Formula; Space group; System; Method; Remark; Substitutional energy [eV]
VLi3OF5; No. 1; chromium at the vanadium position, 1 in 4; r2SCAN+rVV10; doubtful: it includes the strain energy of another functional's geometry; 2.08
Sn2ZrHfS8; No. 12; arsenic at the sulfur position (next to 1 Hf, 1 Sn and 1 Zr), 1 in 32; PBEsol; -; 2.33
Sn3O4; No. 14; tellurium at the tin position (3-fold site), 1 in 12; r2SCAN+rVV10; -; 3.04
chalcopyrite SnZnSb2; -; cadmium at the tin position, 1 in 8; SevenNet-l3i5 (machine-learned potential); -; -0.03
chalcopyrite MgGeP2; -; platinum at the germanium position, 1 in 8; r2SCAN; -; 1.29
stannite Cu2ZnGeS4; I-42m; Bi substituting for Zn, 1 in 4; LDA; doubtful: it includes the strain energy of another functional's geometry; 3.22
In2AuSc3; No. 123; gallium at the indium position, 1 in 8; r2SCAN+SOC; doubtful: it includes the strain energy of another functional's geometry; -0.14
Ni4CaO8; No. 166; sulfur at the oxygen position (site 1 of 2), 1 in 16; r2SCAN+rVV10; doubtful: it includes the strain energy of another functional's geometry; 1.07
GeBi4Te7; No. 164; rhodium at the bismuth position (site 2 of 2), 1 in 16; SCAN; doubtful: it includes the strain energy of another functional's geometry; 0.06
Ni2SbTe3; P-3m1; Ga substituting for Ni (next to 6 Te), 1 in 12; OFR2; doubtful: it includes the strain energy of another functional's geometry; 0.37
In3CuAs2Te2; No. 115; mercury at the copper position, 1 in 4; LDA; doubtful: it includes the strain energy of another functional's geometry; 0.22
IrTi2Si2; No. 127; cobalt at the iridium position, 1 in 8; r2SCAN; -; 1.15
rocksaline MoMgN2; -; tin at the magnesium position, 1 in 8; SG4; -; 5.38
Al3In3NP5; No. 156; silicon at the aluminum position (site 1 of 3), 1 in 9; PET-OMat-S (machine-learned potential); -; 1.11
TaSe2; No. 187; magnesium at the tantalum position (site 3 of 3), 1 in 16; r2SCAN+D3(BJ)-ATM+SOC; doubtful: it includes the strain energy of another functional's geometry; 1.39
Ta2PtS6; No. 12; bromine at the sulfur position (site 2 of 3), 1 in 18; r2SCAN; doubtful: it includes the strain energy of another functional's geometry; 0.46
Ge2Si; No. 25; phosphorus at the silicon position (site 1 of 4), 1 in 16; vdW-DF-cx; doubtful: it includes the strain energy of another functional's geometry; 0.50
GaZn3Ca; No. 107; lead at the gallium position, 1 in 5; PBEsol; -; 0.55
InSiTe3; No. 162; platinum at the silicon position, 1 in 6; LDA; doubtful: it includes the strain energy of another functional's geometry; 0.51
Li6UO6; R-3m; Cl substituting for O, 1 in 24; r2SCAN; -; 1.90
IrTiSr; No. 129; molybdenum at the titanium position, 1 in 8; HSE06; doubtful: it includes the strain energy of another functional's geometry; 1.76
ZnCd3S4; No. 115; gallium at the cadmium position (site 2 of 2), 1 in 12; LDA; doubtful: it includes the strain energy of another functional's geometry; 0.65
CaSnO3; R-3; Pt substituting for Sn, 1 in 8; vdW-DF-cx; doubtful: it includes the strain energy of another functional's geometry; 3.87
TaNbWMo; Cmm2; Mn substituting for Ta, 1 in 9; PBEsol; doubtful; 0.32